Compound & Symmetry & Method & Result \\
\hline
BaCoP₂ & Cmcm & r2SCAN & ΔEf -0.82 eV/atom \\
NiAs-type IrSn & P63/mmc & r2SCAN & mean absorption cross section per unit volume of a small sphere in water at wavelengths from 700 to 1350 nm 6.6 μm² per μm³; mean absorption cross section per unit volume of a small sphere in water at wavelengths from 400 to 700 nm 19.7 μm² per μm³ \\
CaY₂SbPo₂ & P3̄m1 & r2SCAN & electrical resistivity of a square nanowire 8 nm wide at 300 K (r2SCAN) 51.8 μΩ-cm \\
CaMg2Pd2 & I4/mmm & phonons alone in r2SCAN, at 300 K & electronic mean free path ℓ at T = 300 K calculated with r²SCAN 22.8 nm \\